We ran DFT (r2SCAN) on the silicon–lanthanum complex (Si$_{Hf}$–La$_{Hf}$) in zircon-type HfO$_4$Si (q = -1) and found that its Bader charge of one Si atom 4.0 Å from the defect center is 3.19 e, its Bader charge of one O atom 4.1 Å from the defect center is -1.49 e and its Bader charge of one Hf atom 5.1 Å from the defect center is 2.71 e.

We ran r2SCAN on r2SCAN+rVV10 geometries on a Si atom (in Cl2HSi; bonded to H and 2 Cl, and to N of the surface) of reacted SiHCl3 (split into Cl2HSi (on Al and N) and Cl (on Al)) on bare AlN(10-10) (coverage 1.08 per nm²) (remark: other products may be lower) and found that its ground-state partial charge on Si from Bader analysis is 2.81 e, its atoms-in-molecules (AIM) charge on Si with the core vacancy present and its charge counted is 2.23 e and its Bader electrons gained by the adsorbate upon core-hole creation (overestimates the charge transfer) is 0.44.